Simulation summary

r2SCAN+rVV10 predicts that the reaction O-H* + MoO2Cl2 → O-MoO2Cl* + HCl at a full inhibitor layer of acetic acid (bound by AcOH + OH* → C2H3O2* + H2O; 3.4 per nm²) on amorphous SiO2 with 4.1 OH per nm² (1.45 nm² cell) (remark: one patch of a glass that a learned potential made; the slab has a lower form) has an atoms-in-molecules (AIM) charge of the reacting O atom at the transition state of -1.45 e, an atoms-in-molecules (AIM) charge of the reacting H atom at the transition state of 0.48 e, an atoms-in-molecules (AIM) charge of the reacting Mo atom at the transition state of 2.60 e and an atoms-in-molecules (AIM) charge of the reacting Cl atom at the transition state of -0.50 e.

r2SCAN+rVV10 predicts that the reaction O-[C2H6ClSi]* + MoCl5 → O-MoCl4* + [C2H6ClSi]Cl at a full inhibitor layer of dichlorodimethylsilane (bound by SiMe2Cl2 + H* → SiC2H6Cl* + HCl; 3.6 per nm²), less one molecule per cell, on a-Al2O3 with a surface OH coverage of 7.2 per nm² (supercell area of 1.11 nm²) (remark: an unconfirmed saddle; one patch of a glass that a learned potential made; the slab has a lower form) has an atoms-in-molecules (AIM) charge of the reacting O atom at the transition state of -1.34 e, an atoms-in-molecules (AIM) charge of the reacting Si atom at the transition state of 2.94 e, an atoms-in-molecules (AIM) charge of the reacting Mo atom at the transition state of 2.19 e and an atoms-in-molecules (AIM) charge of the reacting Cl atom at the transition state of -0.64 e.